DFT results

Ag$_{5}$AuIn$_{2}$ [C222] by GGA-PBE (remark: doubtful: it includes the strain energy of another functional's geometry) → formation energy referenced to the I4/mmm phases of Au$_{3}$In and Ag$_{3}$In -21.46 meV per atom
Ag2AuIn [F222] by r²SCAN (remark: doubtful: it includes the strain energy of another functional's geometry) → formation energy referenced to the I4/mmm phases of Au$_{3}$In and Ag$_{3}$In -39.67 meV per atom